Calculated properties

PtBa<sub>3</sub>O<sub>4</sub> (I4/mmm, tetragonal), (001) biaxial strain, ε<sub>∥</sub> = +1%, ε<sub>⊥</sub> = 0 by DFT-r2SCAN -> E<sub>strained</sub> − E<sub>unstrained</sub> 3.577 meV/atom, mean in-plane stress (negative in compression) 3.085 GPa
TaPdIn (Cmcm) by MACE-MPA-0 (machine-learned potential) -> ΔE<sub>f</sub> -0.13 eV/atom